Calculated properties

crystal	symmetry	case	theory	result
Zn2VO4	C2/m	(100) surface, 10.2 Å film	PBEsol	ionization potential (IP) 4.50 eV
Y3Ir	Pnma	(100) surface, 3.6 Å film	HSE06	DOS near EF (about ±0.2 eV) 1.009 states/eV per atom